{"compound": "initially bare hexagonal La2O3(0001), after adsorbing 0.8 HBr per nm²", "system": "1.20 nm² cell", "method": "HSE06//r2SCAN+rVV10", "highest occupied level of the slab's upper half (relative to vacuum) [eV]": -6.72, "lowest unoccupied level of the slab's upper half (relative to vacuum) [eV]": -1.53}
{"compound": "initially bare anatase TiO2(001), after adsorbing 0.8 HCl per nm²", "system": "1.28 nm² cell", "method": "r2SCAN+rVV10", "remark": "a rebuilt layer, which a real surface needn't reach; the starting surface has a lower form", "highest occupied level of the slab's upper half (relative to vacuum) [eV]": -7.44, "lowest unoccupied level of the slab's upper half (relative to vacuum) [eV]": -4.98}
{"compound": "GaN(10-10) with OH singly capping each uppermost Ga and H singly capping each uppermost N, 2.0 OH per nm² of which are substituted by Br", "system": "simulation cell with a 0.99 nm² cross-section parallel to the surface", "method": "HSE06//r2SCAN+rVV10", "highest occupied level of the slab's upper half (relative to vacuum) [eV]": -7.58, "lowest unoccupied level of the slab's upper half (relative to vacuum) [eV]": -3.74}
{"compound": "Si(100)-(2×1), with one H on each dimer atom, after adsorbing 5.1 HF per nm²", "system": "1.18 nm² cell", "method": "r2SCAN+rVV10", "remark": "a rebuilt layer, which a real surface needn't reach; this method missed its lab check on level shifts", "highest occupied level of the slab's upper half (relative to vacuum) [eV]": -6.01, "lowest unoccupied level of the slab's upper half (relative to vacuum) [eV]": -4.34}